Computed values

DFT (PBEsol) predicts that MnRh$_{4}$AuGa$_{2}$ (space group P4/mmm) has an electronic DOS in a window of about ±0.4 eV centered on the Fermi energy of 0.706 states/eV per atom, a spin polarisation of the electronic states near the Fermi level of 35.34 % and a largest atomic spin magnetic moment of 2.888 Bohr magnetons.
PET-OMat-S (machine-learned potential) predicts that a Ge-for-Ga substitution ($\mathrm{Ge_{Ga}}$) (next to 4 Sb) in ordered GaP$_{0.2}$Sb$_{0.8}$ (space group I-4) (1 in every 20 substituted) has a substitutional energy of 0.68 eV.
DFT (r2SCAN) predicts that a (100)-oriented surface of Zr$_{2}$ZnAl (space group I4/mmm) (8.6 Å thin film) has an electronic DOS in a window of about ±0.2 eV centered on the Fermi energy of 0.900 states/eV per atom.
DFT (LDA) predicts that neutral interstitial H ($\mathrm{H_{i}}$) in ordered BaSe$_{0.25}$Te$_{0.75}$ (space group Cmmm) (32-atom cell, chemical potentials of the pure elements) (remark: doubtful: it includes the strain energy of another functional's geometry) has a ΔE$_{f}$ of 1.28 eV.
hybrid DFT (HSE06) predicts that a neutral Ti vacancy (next to 4 S and 2 Se) in a sheet of Hf3Ti2S4Se6 (30-atom cell, from the pure elements) (remark: doubtful: it includes the strain energy of another functional's geometry) has a ΔE$_{f}$ of 6.71 eV.
DFT (r2SCAN) gives an In-for-Ga substitution ($\mathrm{In_{Ga}}$) in chalcopyrite silver gallium selenide (1 in every 8 substituted) a substitutional energy of 0.08 eV.
PET-OMat-S (machine-learned potential) predicts that Ir substituting for Ru in Zr2RuZn (space group P4/mmm) (1 in 8) has a substitutional energy of -0.53 eV.
DFT (r2SCAN) gives a Zn-for-Ni substitution ($\mathrm{Zn_{Ni}}$) (next to 4 Al and 8 Ni) in ZrNi$_{6}$Al (space group P4/mmm) (1 in every 24 substituted) a cell length a of 3.690 Å, a c-axis lattice parameter of 7.023 Å, an avg. dopant–NN distance (12 neighbors) of 2.545 Å and a ΔV/V (per-atom volumes) of 0.733 %.